Calculated properties

We ran rev-vdW-DF2 on a single N-for-S substitution in a freestanding 2H-WS₂ monolayer strained in plane to εxx = εyy = −2% and found that its charge state with the lowest formation energy at midgap EF is -1 e.

We ran rev-vdW-DF2 on the Mo_S–V_S complex with the vacancy across the layer in free-standing monolayer 2H-MoS₂ and found that its charge state with the lowest formation energy at midgap EF is 0.00 e.

When Ru_ad on free-standing ML 2H-WSe₂ is calculated with r2SCAN+rVV10, the charge state with the lowest formation energy at midgap EF is 0.00 e.